Q: What does rev-vdW-DF2 give for a 2D slab of PtS3Se7Sn4 (Cm) (layer number N = 1) (remark: doubtful: it includes the strain energy of another functional's geometry)?
A: The heat of formation is -0.26 eV/atom.